Calculated properties

| Formula | Symmetry | System | Functional | Remark | EA [eV] | experiment |
|---|---|---|---|---|---|---|
| GaAlN₂ | P4/mmm | (110) surface plane, 8.3 Å slab | GGA-PBE | - | 3.30 | - |
| In₂SeS | R3m | free-standing 2D crystal, 4 monolayers | HSE | doubtful | 4.27 | - |
| SnPtS₄ | C2/m | free-standing 2D crystal, number of layers: 1 | HSE06@PBE | - | 4.64 | - |
| rock-salt ScN | Fm-3m | (001) surface, 11.3 Å film | LAK | - | 3.24 | - |
| SrTe | - | (001) thin film, approx. thickness 13 Å, Sn instead of the outermost Sr | PW91 | - | 3.85 | - |
| LiMgN | P4₂/mmc | (101) surface plane, 11.5 Å slab | GGA-PBEsol | - | 2.00 | - |
| ScTaO₄ | C2/m | (001) surface plane, 19.5 Å slab | GGA-PBE | - | 3.23 | - |
| SnSeS | Imma | (110) surface plane, 5.4 Å slab | r²SCAN | - | 4.67 | - |
| As₂Se₃ | - | free-standing 2D crystal | HSEsol | - | 4.32 | - |
| t-ZrO₂ | - | (100) surface plane, 9.1 Å slab | GGA-PBE | - | 2.16 | ZrO2 (phase not stated): electron affinity 2.4 eV |
| KLaTi2O6 | I-42m | (100) surface, 8.2 Å film | r2SCAN+rVV10 | - | 3.72 | - |
| Mg₄SeTe₃ | Cm | (010) surface plane, 6.8 Å slab | LDA | - | 3.36 | - |
| MnC₂O₆ | P2₁/c | free-standing 2D crystal, 2 monolayers | PBE+D3(BJ) | - | 6.74 | - |
| PbSO₃ | - | free-standing 2D crystal | r²SCAN | - | 1.70 | - |
| InGaSeTe | R3m | sheet, 1 layer | PBE+D3(BJ) | doubtful | 4.65 | - |
| In₃Ga₂As₄Sb | Imm2 | (100) surface plane, 8.5 Å slab | GGA-PBEsol | - | 4.01 | - |
| Hf₄P₂SeS₃Cl₂ | - | free-standing 2D crystal | GGA-PBE | doubtful | 5.12 | - |
| HfTiO4 | - | (001) film, about 7 Å thick (on the ordered crystal's own axes), with Te for the outermost O | optB86b-vdW+U | - | 4.52 | - |
| InGaAs₂ | Pmn2₁ | (100) surface plane, 4.1 Å slab | r²SCAN | - | 3.57 | - |
| Ga₃AlP₂As₂ | R3m | (112̄0) surface plane, 7.9 Å slab | LDA | - | 4.29 | - |
| double perovskite Ba₂ZnMoO₆ | - | (110) surface plane, 8.7 Å slab | GGA-PBEsol | - | 3.61 | - |
| AuInTe2 | P3m1 | (11-20) surface, 9.3 Å film | LDA | - | 4.29 | - |
| 1T-SnS₂ | - | free-standing 2D crystal, 2 monolayers | optB86b-vdW | - | 5.39 | SnS2 (P-3m1): electron affinity 4.16 eV (single crystal, 300 K, slight surface contamination, possible band bending, XPS and IPES) |
| InBP2 | R3m | (11-20) surface, 7.4 Å film | rSCAN | - | 4.47 | - |